DFT results

* Cd2SnS3 (No. 164): DFT-PBEsol volume per atom 21 Å³ per atom